First-principles data

With rev-vdW-DF2, we obtain for the sublimation In2(C4H7O3)2(Me)4(s) → In2(C4H7O3)2(Me)4(g) (C4H7O3 has SMILES COC(=O)C(C)[O-]) (molecular crystal, space group P21) (remark: this method missed its lab check on differences between like compounds; this functional's sublimation energies depend on the pseudopotentials) a static sublimation energy (no vibrations) of 137.9 kJ/mol, a sublimation enthalpy at 298 K of 130.9 kJ/mol, an energy to separate the crystal into unrelaxed molecules of 143.7 kJ/mol and an energy change of a free molecule on relaxing from its shape in the crystal of -5.8 kJ/mol.

Calculations on the sublimation 2 HgI2(s) → Hg2I4(g) (layered structure, space group P42/nmc, 2 formula units per primitive cell) with r²SCAN+rVV10//rev-vdW-DF2 (remark: the same calculation in rev-vdW-DF2 missed its lab check on differences between like compounds; the volume may be wrong, to judge by measurements) yield a static sublimation energy (no vibrations) of 149.9 kJ/mol and a sublimation enthalpy at 298 K of 144.8 kJ/mol.